Computed values

rhombohedral Ba1 Ca1 N1 (R3m) / r²SCAN+rVV10 / C11: 74.6 GPa / C12: 24.5 GPa / C13: 5.7 GPa / C33: 49.8 GPa / C44: 2.2 GPa / C14: -1.0 GPa
monoclinic Ca4 Ir8 P7 (P2$_1$/m) / r2SCAN / C11: 268 GPa / C12: 134 GPa / C13: 129 GPa / C22: 260 GPa / C23: 126 GPa / C33: 260 GPa
BaCu2P2S6 (P-1) / r2SCAN / C24: -3.9 GPa / C25: -4.4 GPa / C26: 4.5 GPa / C34: -6.9 GPa / C35: 1.5 GPa / C36: -5.3 GPa
orthorhombic Al6 Mn1 Ru5 (Immm) / r2SCAN / C44: 138 GPa / C55: 107 GPa / C66: 127 GPa
Ti3Nb2 (I4/mmm) / r2SCAN / C11: 142 GPa / C12: 105 GPa / C13: 101 GPa / C33: 138 GPa / C44: 14.3 GPa / C66: 34.7 GPa
C8H17BrN2 (P21) / r²SCAN+rVV10 / C46: -0.9 GPa
monoclinic La1 O6 Sr2 W1 (C2/m) / r²SCAN+U / C44: 59.4 GPa / C55: 63.8 GPa / C66: 19.4 GPa / C15: 12.5 GPa / C25: -17.1 GPa / C35: -24.3 GPa
tetragonal Br4 O1 W1 (I4) / r²SCAN+rVV10 / C16: 2.0 GPa
orthorhombic N1 Sn1 Zr3 (Cmcm) / r2SCAN / C44: 73.6 GPa / C55: 99.0 GPa / C66: 111 GPa
rhombohedral Ba2 In1 Pd6 Zn1 (R-3) / r2SCAN / C11: 124 GPa / C12: 57.6 GPa / C13: 58.9 GPa / C33: 107 GPa / C44: 7.8 GPa / C14: -1.6 GPa
monoclinic C$_{11}$H$_{11}$Br$_2$N$_2$Sb (P2$_1$/m) / r²SCAN+rVV10 / C46: -1.4 GPa
tetragonal Cu1 Eu1 F1 S1 (P4/nmm) / r2SCAN / C11: 139 GPa / C12: 40.6 GPa / C13: 56.6 GPa / C33: 108 GPa / C44: 43.7 GPa / C66: 27.8 GPa
Ta4Mn (I4/m) / r2SCAN / C11: 300 GPa / C12: 174 GPa / C13: 170 GPa / C33: 329 GPa / C44: 69.0 GPa / C66: 69.1 GPa
orthorhombic Ba8 Ir1 Pd1 Pt2 (Cmmm) / r2SCAN / C11: 42.4 GPa / C12: 11.5 GPa / C13: 19.1 GPa / C22: 43.4 GPa / C23: 18.1 GPa / C33: 41.1 GPa
monoclinic Cu1 La1 Mg1 Te3 (P2$_1$/m) / r²SCAN+rVV10 / C11: 59.3 GPa / C12: 30.2 GPa / C13: 38.2 GPa / C22: 104 GPa / C23: 29.8 GPa / C33: 76.7 GPa
monoclinic Ca2 Cu2 Si1 (C2/c) / r2SCAN / C44: 30.2 GPa / C55: 46.4 GPa / C66: 31.3 GPa / C15: -11.6 GPa / C25: 4.6 GPa / C35: -17.1 GPa